Computed values

formula, symmetry, theory, result, measured
V3As2, #12, DFT (r2SCAN), average QTAIM atomic volume of V 11.3 Å³; average QTAIM atomic volume of As 21.2 Å³, -
C6H4N2O2S, #14, r²SCAN+rVV10, average Bader charge of C 0.48 e; average Bader charge of H 0.23 e; average Bader charge of O -1.12 e; average Bader charge of N -0.80 e; average Bader charge of S 0.07 e, -
Sc4Ag2ZnIn, #166, DFT (r2SCAN), theoretical energy band gap 0.00 eV, -
C20H8Br2O2, #14, r²SCAN+rVV10, Vzz(O) -17.5 ×10²¹ V/m²; asymmetry parameter of the electric field gradient at O 0.32; magnitude of CQ(O) 10.8 MHz; highest zero-field quadrupole resonance frequency of the O nuclei 3.19 MHz; Vzz(Br) 73.6 ×10²¹ V/m²; asymmetry parameter of the electric field gradient at Br 0.08, -
SrPd2GaAl, #129, DFT (r2SCAN), average QTAIM atomic volume of Sr 18.3 Å³; average QTAIM atomic volume of Pd 27.0 Å³; average QTAIM atomic volume of Ga 17.7 Å³; average QTAIM atomic volume of Al 10.0 Å³, -
V2O3, P21/c, r²SCAN+U, E above hull 99 meV/atom; ρ_calc 4.46 g/cm³, "V2O3 (corundum, R-3c): density 4.87 g/cm³ (given as specific gravity)"
K3CuO3, P-1, DFT (r2SCAN), average Bader charge of K 0.81 e; average Bader charge of Cu 1.13 e; average Bader charge of O -1.18 e, -
W2SeS3, P-6m2, r²SCAN+rVV10, average Bader charge of W 1.38 e; average Bader charge of Se -0.56 e; average Bader charge of S -0.73 e, -
K3Bi3ZrS8, #166, r²SCAN+rVV10, mean atomic volume 27.6 Å³/atom, -
IrPdSb, #129, DFT (r2SCAN), theoretical energy band gap 0.00 eV, -
NaAg2Br4, #74, r²SCAN+rVV10, bulk resistivity times mean free path along the axis where the product is largest 62.8 ×10⁻¹⁶ Ω m², -
K4CdP2, R-3m, r²SCAN+rVV10, rigidity modulus 8.8 GPa; Young's modulus 22.9 GPa; Poisson's ratio σ 0.30; ρ_calc 2.22 g/cm³; incompressibility K 18.6 GPa; AU 1.2, -